{"compound": "the gas-phase dissociation InMe2(NEt2) → InMe2 + NEt2", "method": "r2SCAN-D4//ωB97X-D3(BJ)", "remark": "not checked against measurements", "ΔE_diss(0 K) [eV]": 2.38}
{"compound": "the gas-phase dissociation Ta(NtBu)Cl3⁺ → Ta(NtBu)Cl2 + Cl⁺", "method": "ωB97M-V//ωB97X-D3(BJ)", "remark": "not checked against measurements", "dissociation energy D_0 [eV]": 8.77}